Calculated properties

We ran PBE+D3(BJ) on the (100) surface of In4AlP5 (I-4) (13.9 Å film) and found that its ionization potential is 4.37 eV. When the Ni3Fe(100) surface (I4/mmm) (7.1 Å thick layer) is calculated with DFT-PBE, the DOS near EF (about ±0.2 eV) is 1.139 states/eV per atom, the spin polarization P close to the Fermi level is -71.54 % and the maximum site-projected spin moment is 3.039 μB. When neutral antisite Al on the P sublattice (Al_{P}) in Al2NP (P3m1) (supercell size: 36 atoms, reference: pure elements) is calculated with PBEsol+D3(BJ) (remark: doubtful: it includes the strain energy of another functional's geometry), the formation energy E_f is 3.38 eV. When the neutral H interstitial (H_{i}) in Si3As4 (P-43m) (supercell of 28 atoms, under silicon-rich conditions) is calculated with PET-OMAD-S (machine-learned potential), the formation energy E_f is 1.15 eV. When the YNi2B2C(100) surface (I4/mmm) (5.3 Å thick layer) is calculated with RPBE (remark: doubtful: it includes the strain energy of another functional's geometry), the specific surface energy is 1.95 J/m^2. We ran DFT-PBEsol on Pt2SSe3 (P2/m) and found that its theoretical E_gap is 0.00 eV. When Ge3C (P3m1) is calculated with PET-OMAD-S (machine-learned potential), the cell volume per atom is 16.9 Å³ per atom. We ran DFT-PBEsol on the WMo2Si6(010) surface (Immm) (7.8 Å thick layer) and found that its mean nearest-neighbour distance is 2.525 Å, its separation of the film's two opposite outermost atomic planes is 6.291 Å and its minimum distance between any two atoms is 2.505 Å. We ran HSE06@PBE on neutral antisite W on the Mo sublattice (W_{Mo}) (next to 3 Se and 3 Te) in WMo3Se4Te4 (Imm2) (24-site supercell) and found that its theoretical largest gap near EF is 1.129 eV and its theoretical energy gap between occupied and unoccupied states is 1.129 eV. When HgZnSeTe (P3m1) is calculated with DFT-PBEsol, the lattice parameter a is 4.279 Å, the lattice constant c is 7.147 Å, the crystal density is 6.925 g/cc, the mean nearest-neighbour distance is 2.593 Å and the Hg–neighbour distance averaged over the 4 closest atoms is 2.727 Å. We ran DFT-PBEsol on the (11-20) surface of EuZn2P2 (P-3m1) (6.0 Å film) and found that its workfunction is 3.51 eV. When a neutral Y-on-Zn antisite in Y2ZnS4 (Fd-3m) (28-atom cell, from the pure elements) is calculated with DFT-r2SCAN, the formation energy E_f is -2.49 eV.